Simulation summary

Crystal & Case & Method & Remark & Segregation energy relative to a substitutional site in bulk Ru (negative = favorable segregation) [eV] \\
\hline
Mg at the [1$\bar{1}$00](11$\bar{2}$4) STGB in hcp Ru (tilt axis [1$\bar{1}$00], boundary plane (11$\bar{2}$4)) & substituting for Ru 1.8 Å from the boundary plane, one solute atom per 0.65 nm² & r2SCAN & this method missed its lab check & -0.53 \\